{"formula": "HfTiSe3Te", "sg": "P3m1", "case": "Bi substituting for Te, 1 in 4", "xc": "rev-vdW-DF2", "density of states within about 0.4 eV of the Fermi level [states/eV per atom]": 0.433}
{"formula": "cubic Laves phase LaPt2", "xc": "PBEsol", "density of states within about 0.4 eV of the Fermi level [states/eV per atom]": 0.490}
{"formula": "Cr3Si-type V3Ge", "case": "point defect Cr_Ge, 1 in 8", "xc": "r2SCAN", "density of states within about 0.4 eV of the Fermi level [states/eV per atom]": 1.099}
{"formula": "Fe-Co-Pt compound Fe2Co3Pt5", "sg": "P4/mmm", "case": "point defect Ir_Pt (site 1 of 3), 10% Ir", "xc": "r2SCAN", "density of states within about 0.4 eV of the Fermi level [states/eV per atom]": 0.705, "spin polarisation near the Fermi level [%]": -53.76, "net spin moment of the cell [μB]": 28.96, "largest spin moment on one atom [μB]": 3.191}
{"formula": "vanadium selenide (V5Se8)", "sg": "C2/m", "case": "neutral point defect Se_V (site 2 of 3), 26-atom cell", "xc": "PBEsol", "remark": "doubtful", "density of states within about 0.4 eV of the Fermi level [states/eV per atom]": 0.671, "spin polarisation near the Fermi level [%]": 14.03, "net spin moment of the cell [μB]": 2.242, "largest spin moment on one atom [μB]": 1.378}
{"formula": "Ca-Mg-Ga compound Ca4MgGa3", "sg": "P4/mmm", "case": "neutral point defect V_Ga (site 3 of 3), 32-atom cell", "xc": "LDA", "density of states within about 0.4 eV of the Fermi level [states/eV per atom]": 0.572}
{"formula": "Ta-Os compound Ta3Os", "sg": "P4/mmm", "xc": "LDA", "density of states within about 0.4 eV of the Fermi level [states/eV per atom]": 0.514}
{"formula": "palladium platinum telluride (Pd8PtTe6)", "sg": "Pm", "case": "middle pair", "xc": "HSE06", "density of states within about 0.4 eV of the Fermi level [states/eV per atom]": 0.423}
{"formula": "hafnium gold nitride (Hf2AuN)", "sg": "P63/mmc", "xc": "HSEsol", "density of states within about 0.4 eV of the Fermi level [states/eV per atom]": 0.340}
{"formula": "Pt5S4Se3Te3", "sg": "P1", "xc": "r2SCAN+D3(BJ)-ATM+SOC", "density of states within about 0.4 eV of the Fermi level [states/eV per atom]": 0.233}
{"formula": "calcium gold germanide (Ca2AuGe2)", "sg": "C2/m", "case": "point defect Ti_Ca (11-fold site), 1 in 12", "xc": "WC", "density of states within about 0.4 eV of the Fermi level [states/eV per atom]": 0.337}
{"formula": "calcium lanthanum selenide (CaLa3Se4)", "sg": "Cmmm", "case": "point defect S_Se (next to 2 Ca and 4 La), 1 in 16", "xc": "LDA", "density of states within about 0.4 eV of the Fermi level [states/eV per atom]": 0.449}